A neutral Se vacancy (next to 1 Fe and 2 V) in rhombohedral V₃FeGaSe₈ (#160) (26-atom simulation cell) was studied in DFT-r2SCAN, where its average outward displacement of the defect's nearest neighbors equals 0.270 Å.

A neutral N vacancy (site 2 of 7) in Y3Sc2In2N7 (Imm2) (28-atom cell) was studied in DFT-r2SCAN, where its average outward displacement of the defect's nearest neighbors equals 0.080 Å and its largest atomic shift in the host crystal equals 0.151 Å.